Ni11Ge3Si3 (No. 31) / r2SCAN / magnetization M 0.00 Bohr magnetons per atom
Sc4Al2N3 (No. 164), (01-12)-oriented surface / r2SCAN / γ_surf 1.21 J m⁻²
Ni3SbAs (No. 38) / r2SCAN / enthalpy of formation -0.18 eV per atom
Ni3Al4O9 (No. 8) / r2SCAN / maximum atomic magnetic moment μ_max 1.62 μ_B / Js 0.00 T / lowest energy among non-FM spin configurations, referenced to FM -88 meV per magnetic atom
Pd2PtB (No. 20) / r2SCAN / magnetization M 0.00 Bohr magnetons per atom
Zr6SiBr12 (No. 148), (02-21)-oriented surface / r2SCAN+rVV10 (remark: perhaps lowered by a distortion) / γ_surf 0.32 J m⁻²
Pd3Pt5Au4 (P-1) / PBEsol / enthalpy of formation -0.03 eV per atom
CdPt2Ru3O12 (No. 65) / r2SCAN / magnetization M 0.00 Bohr magnetons per atom
Pd2GaSi (P21/m) / r2SCAN / enthalpy of formation -0.58 eV per atom
Sc5AgPb3 (No. 193) / r2SCAN / bulk modulus 74 GPa
Au3Zn (R2) / r2SCAN / bulk modulus 144 GPa
NaLi2Sc4Mo5Co2 (No. 123) / r2SCAN / mass per unit volume 5.13 g/cm^3 / cohesive energy per atom 4.18 eV per atom / D(EF) 0.543 per eV per atom